Simulation summary

Task: estimate the r²SCAN with a full core hole result for an O atom (of a hydroxyl; neighbours Zn at 1.96 Å (which has 4 O), Zn at 2.02 Å (4 O), In at 2.52 Å (5 O); H at 0.963 Å; 0.96 Å from the defect) at interstitial H (charge +1; as a hydroxyl; nearest metals Zn at 2.6 Å, Zn at 2.6 Å and In at 3.1 Å) in low-density a-InGaZnO$_4$ model with ρ = 4.75 g·cm⁻³ (broadening = 1 eV, energy calibrated to expt. ZnO peak) (remark: not checked against measurements; a learned potential made the glass).
Answer: O K-edge XANES peak cross-section (only peak) 1.99 Mb